Computed values

N adlayer on δ-Ni2Si (100) with Ni termination, indexed with b < a < c, slab cell with a surface area of 1.05 nm² by RPBE//rev-vdW-DF2 (remark: not checked against measurements) -> integral formation energy per adsorbate at 1.0 nm⁻², referred to gaseous N2 0.56 eV, integral formation energy per adsorbate at 3.8 nm⁻², referred to gaseous N2 0.68 eV
pre-reaction complex of the gas-phase ligand exchange ScCl3 + AlH(CH3)2 → ScHCl2 + Al(CH3)2Cl, multiplicity: singlet by PW6B95-D3(BJ)//ωB97X-D3(BJ) (remark: not checked against measurements) -> ΔH(298 K) relative to separated reactants -140.8 kJ mol⁻¹
In-Ga-Zn oxide (amorphous, 3:1:1 metal atomic ratio), O atom (neighbours Ga at 1.88 Å (which has 4 O), In at 2.17 Å (6 O), In at 2.24 Å (6 O), In at 2.38 Å (5 O)), quenched sample no. 1, free of defects, convolved with a 1 eV broadening function, energies calibrated on the observed peak of ZnO by r2SCAN with half a core hole (remark: such values missed their lab check; a learned potential made the glass) -> oxygen K-edge photoabsorption onset (defined by σ reaching 0.25 Mb) 532.18 eV, centre of gravity of the oxygen K-edge X-ray absorption spectrum over 528–548 eV 538.37 eV, O K-edge XAS peak position (1st of 2 peaks) 534.2 eV, O K-edge absorption peak energy (2nd of 2 peaks) 539.7 eV
amorphous In-Ga-Zn oxide (In:Ga:Zn = 2:1:2), Ga atom (neighbours O at 1.83, 1.85 and 1.88 Å; nearest metal Zn at 2.83 Å; 1.68 Å from the defect) with the most spin in its sphere at an O vacancy (charge +1; the missing O was bonded to 1 In, 1 Ga and 1 Zn; nearest metals Ga at 1.7 Å, Zn at 2.0 Å, In at 2.1 Å, In at 3.3 Å and Zn at 3.4 Å) by r2SCAN (remark: not checked against measurements; a learned potential made the glass; the structure isn't a minimum in HSE06; this method's Ga and In couplings were 30 to 70% too small in two measured radicals; the isotropic part lacks core polarization; this form is never the stable one in HSE06) -> ⁶⁹Ga isotropic HFC constant 1129 MHz, smallest-magnitude principal value of the ⁶⁹Ga hyperfine tensor 1076 MHz, ⁶⁹Ga hyperfine coupling Ayy (intermediate-magnitude principal value) 1076 MHz, largest-magnitude principal component of the gallium-69 hyperfine interaction 1236 MHz
GaN (gallium nitride), substitutional germanium on the nitrogen site (Ge(N)), μ_tot(q = +4) = 1 μB, μ_tot(q = +3) = 2 μB, q = +4 in a metastable atomic configuration by HISS + one-dimensional multiphonon theory with HSE06 coupling (remark: it has rearranged away from the named sites; one charge is never the lowest (negative U); the same atoms are lower as another defect; the spin is unsure; a lower electronic state was found; one vibration describes it poorly; from an extrapolated curve; other routes probably dominate; depends on where the coupling is taken; such values missed their lab check badly, and real capture can be far faster) -> electron-capture cross section of the +4 charge state at 300 K, direct multiphonon process 4.1e-21 cm²
monoclinic hafnium oxide, fluorine–hydrogen complex (F(O)–H(i)), defect charge 0, O site with CN = 3, host d(O–Hf) = 2.04–2.14 Å by r2SCAN (remark: such values missed their lab check, which had only other elements; the frozen core may make Hf's shifts 10 to 20% too large) -> initial-state shift in Hf 4f core-electron binding energy (ΔCEBE) from its perfect-crystal value, for a single atom 1.8 Å from the defect center 0.14 eV, initial-state shift in Hf 4f core-electron binding energy (ΔCEBE) from its perfect-crystal value, for a single atom 2.5 Å from the defect center 0.32 eV, initial-state shift in Hf 4f core-electron binding energy (ΔCEBE) from its perfect-crystal value, for a single atom 2.6 Å from the defect center 0.30 eV, initial-state shift in Hf 4f core-electron binding energy (ΔCEBE) from its perfect-crystal value, for a single atom 3.0 Å from the defect center -0.11 eV, initial-state shift in Hf 4f core-electron binding energy (ΔCEBE) from its perfect-crystal value, for a single atom 3.1 Å from the defect center 0.04 eV, initial-state shift in Hf 4f core-electron binding energy (ΔCEBE) from its perfect-crystal value, for a single atom 4.7 Å from the defect center -0.24 eV
wurtzite Al0.67Sc0.33N doped with 33.3% Ga on the cation sites, unstressed, one Sc16Al16Ga16N48 SQS, uniform polarity inversion across the flat-layer hexagonal state by r2SCAN (remark: not checked against measurements) -> barrier height for polarization switching 161.2 meV per formula unit, total energy change on polarization reversal with the dopant configuration frozen 0.5 meV per formula unit
the reaction BOH* → OH* + B* on Mo(110) by harmonic transition-state theory on RPBE//rev-vdW-DF2 -> log10 of the forward rate constant in s⁻¹ at 200 °C -5.1, log10 of the forward rate constant in s⁻¹ at 300 °C -2.2, log10 of the forward rate constant in s⁻¹ at 400 °C -0.1, log10 of the reverse rate constant in s⁻¹ at 300 °C, per site at unit coverages 1.8
vacant O site in amorphous In–Zn oxide (In:Zn = 5:1), 174-atom cell, configuration 4 by r2SCAN (remark: a learned potential made the glass; not checked against measurements; corrected for the glass's own relaxation) -> minimax barrier for long-range diffusion starting at the lowest-energy site, charge state +2 1.28 eV
Σ59 (3 3 10)[1-10] symmetric tilt grain boundary in bcc Nb by PBEsol (remark: not checked against measurements; may depend on the cell's size) -> separation energy 4.06 J/m2
rutile TiO2 with 4 Ti replaced by Sc and 4 by Ta in a supercell of 8 formula units, lowest-energy config. found, stress = 0, SG P-421m, ideal rutile axes a ≤ b by PBEsol on r2SCAN+rVV10 geometries (remark: this method missed its lab check) -> electronic dielectric constant along a 5.17, clamped-ion permittivity along the b axis 5.17, cc component of the high-frequency dielectric tensor ε∞ 5.62
bare Pt(111) slab, reaction HfCp2Cl2 → Hf(C5H5)Cl2* + C5H5* (HfCp2Cl2 = dichlorobis(cyclopentadienyl)hafnium), at a gas pressure of 10 Pa, in a 1.07 nm² simulation cell by transition-state theory on rev-vdW-DF2//r2SCAN+rVV10 (remark: this method missed its lab check on sticking probabilities; a lower, reacted state exists; its electronic state is in doubt; the saddle covers only part of the step; the saddle may be that of another motion; with estimated vibrations) -> log10 k_fwd (k_fwd in s⁻¹, adsorbed reactant) at 250 °C 9.7
amorphous InGaZnO4 with 6.9 OH per nm², C atom (bonded to 3 H and Zn; one of 2 alike) of intact adsorbed ZnMe2, coverage 0.86 per nm² by r2SCAN on r2SCAN+rVV10 geometries (remark: one small patch, and a learned potential made the glass; the surface is metastable, as it has a lower form) -> Bader atomic charge q(C) in the electronic ground state -0.35 e, Bader charge of C with the core hole (hole charge included) -1.20 e, adsorbate Bader electron gain in the core-hole state (overstates charge transfer) 0.10, initial-state ΔBE(C 1s) range across like atoms (max − min) 0.15 eV
Ti2AlC [P63/mmc], interstitial cobalt diffusion by optB86b-vdW on r2SCAN geometries -> magnetic moment of Co at the transition state 0.17 Bohr magnetons
amorphous form of In2O3, O atom (bonded to 4 In at 2.17 to 2.27 Å), pristine structure from quench run 1 by r2SCAN with semicore states (remark: such values missed their lab check; a learned potential made the glass) -> ¹⁷O quadrupole coupling constant (C_Q) 3.98 MHz
interstitial O in amorphous In-Ga-Zn oxide (In:Ga:Zn = 2:1:1), at a site where it rests at charge 0 as a peroxide ion, with O bonded to In at 2.19 Å, In at 2.19 Å, and O bonded to Zn at 1.94 Å, Zn at 2.04 Å by r2SCAN (remark: a learned potential made the glass; not checked against measurements, and a related check on crystals missed; a single hole may be bound too weakly; one site in one model) -> effective U parameter (correlation energy) -0.03 eV
amorphous Al2O3 film surface with an areal OH density of 7.2/nm², reaction [C2H2N3]H* + MoCl5 → [C2H2N3]MoCl4* + HCl at a full inhibitor layer of 1,2,4-triazole (bound by triazole + OH* → C2H2N3* + H2O; 2.7 per nm²), at a gas pressure of 10 Pa, in a 1.11 nm² simulation cell by transition-state theory on r2SCAN+rVV10 (remark: not checked against measurements; one patch of a glass that a learned potential made; the slab has a lower form; with estimated vibrations) -> log₁₀ of the Arrhenius prefactor for the surface reaction starting from the adsorbed state, in s⁻¹, at 400 °C 13.2, log10 k_fwd (k_fwd in s⁻¹, adsorbed reactant) at 400 °C -8.6
gas-phase dissociation SnEt2Cl → SnEt2 + Cl by PBE0-D3(BJ)//ωB97X-D3(BJ) (remark: not checked against measurements) -> bond dissociation energy at 0 K 3.16 eV
the reaction SiH* → H* + Si* on Si-terminated tetragonal MoSi2(112) by harmonic transition-state theory on r2SCAN+rVV10//rev-vdW-DF2 (remark: the same calculation in rev-vdW-DF2 missed its lab check on barriers; the surface itself rearranges; the saddle is mainly another motion than the bond's breaking) -> log10 of the forward rate constant in s⁻¹ at 200 °C 7.9, log10 of the forward rate constant in s⁻¹ at 300 °C 8.8, log10 of the forward rate constant in s⁻¹ at 400 °C 9.5
ZrO2 (polar orthorhombic Pca2₁) doped with Sc on 6.25% of the cation sublattice and charge-balanced by vacancies on 1.56% of O sites, (111) film, +3% epitaxial strain, one Zr30Sc2O63 SQS supercell by r2SCAN+rVV10 (remark: the polar phase is strongly distorted) -> average Bader charge per Sc atom 2.12 e, average Bader charge per Zr atom 2.69 e, average Bader charge per O atom -1.35 e
HBr adsorbed at the Al-terminated γ-TiAl(110) surface by rev-vdW-DF2 -> d(Br–H) in the adsorbate 1.49 Å
NO on dehydrated amorphous SiO2 with strained, exposed Si and 1.4 free OH/nm², intact molecule, surface coverage 0.69 nm^-2 by r2SCAN+rVV10 (remark: one small patch, and a learned potential made the glass; the surface is metastable, as it has a lower form) -> net QTAIM charge of the adsorbate 0.00 e, vacuum-level change caused by the adsorbate 0.04 eV, absolute Hirshfeld spin moment of the adsorbate 0.95 Bohr magnetons
unimolecular decomposition of MoSF3(g) to MoF3(g) and S(g) by PBE0-D3(BJ)//ωB97X-D3(BJ) (remark: not checked against measurements) -> bond dissociation energy at 0 K 3.79 eV
gaseous SnCl2(CO), name: carbonyldichlorotin by PBE0-D3(BJ)//ωB97X-D3(BJ) (remark: not checked against measurements) -> ionisation energy (vertical) 9.73 eV, IP_ad 9.33 eV, electron affinity at the fixed neutral geometry 0.80 eV, adiabatic electron affinity EA_ad (anion fragments into a weakly bound complex) 1.52 eV, negative-ion vertical detachment energy (ion made up of loosely held fragments) 1.81 eV